hexagonal CoMoP (P6̄2m, no. 189)
functional: r2SCAN
Curie temp.: 15 K
magnetic ordering temperature in the mean-field approximation: 29 K
Weiss temperature: 29 K
bandwidth of the spin-wave dispersion: 121 meV

tetragonal Ga₂AuRhCa (P4/nmm, no. 129)
functional: r2SCAN
reflectance at 450 nm: 60 %
reflectance at 550 nm: 62 %
reflectance at 633 nm: 65 %
reflectance at 650 nm: 65 %

monoclinic ScRb₃O₃ (C2/m, no. 12)
functional: r2SCAN
formation energy from the elements: -2.19 eV atom⁻¹

tetragonal Ni₃CoY₂Si₄ (P4̄m2, no. 115)
functional: r2SCAN
mean atomic volume: 14.6 Å³/atom

54R-ZnS (R3m, no. 160)
functional: HSE06
calculated smallest direct gap: 3.38 eV
calculated E_g (with SOC): 3.36 eV
lab value: ZnS (zinc blende, F-43m): band gap 3.68 eV (direct, bulk)

orthorhombic Ca₃SbP (Pmmn, no. 59)
functional: r2SCAN+rVV10
average partial charge on calcium by Bader partitioning: 1.40 e
average partial charge on antimony by Bader partitioning: -2.07 e
average partial charge on phosphorus by Bader partitioning: -2.12 e

orthorhombic InCu₃Y₂ (Fmmm, no. 69)
functional: r2SCAN
mean Bader atomic volume of yttrium: 16.3 Å^3
mean Bader atomic volume of copper: 20.4 Å^3
mean Bader atomic volume of indium: 27.3 Å^3

monoclinic Ni₂P₅O₁₆ (P2/c, no. 13)
functional: r2SCAN+U
longitudinal acoustic velocity: 5.32 km/s
S-wave velocity V_S: 3.12 km/s
average sound velocity: 3.46 km/s
Debye temperature: 440 K
κ_L,min: 1.2 W/m-K